First-principles data

compound & symmetry & case & functional & remark & result \\
\hline
ordered SnSSe0.5Te0.5 & P1 & substitutional bromine on the sulfur site (site 4 of 4), sublattice concentration 1/8 & MACE-MPA-0 (machine-learned potential) & doubtful: it includes the strain energy of another functional's geometry & energy of substitution -0.5 eV \\
Ti4NbRu5(1 0 1) & P4/m & 5.6 Å slab & r2SCAN+rVV10 & doubtful: it includes the strain energy of another functional's geometry & surface energy γ 3.3 J m-2 \\
niobium diarsenide & C2/m & - & GGA-PBEsol & doubtful: it includes the strain energy of another functional's geometry & formation energy from the elements -0.6 eV/atom \\
ordered TaAs0.5P0.5(11-20) & P-6m2 & 10.0 Å slab & GGA-PBEsol & - & density of states within about 0.2 eV of the Fermi energy 0.555 states/eV per atom \\
PbGeCSi & R3m & - & PET-OMat-S (machine-learned potential) & - & bulk modulus K 71 GPa \\
Ga2PN & P-4m2 & - & r²SCAN & doubtful: it includes the strain energy of another functional's geometry & energy of mixing ΔE_mix (reference states: GaP and GaN, both in space group F-43m) 252.2 meV atom⁻¹ \\
CoAgAl4(11-20) & R-3m & 4.1 Å slab & GGA-PBE & - & work function φ 4.0 eV \\
ordered Sn0.5Ge0.5Sb2Se4 & Cm & two-dimensional crystal, 1L & PBE+D3(BJ) & - & formation energy from the elements -0.2 eV/atom \\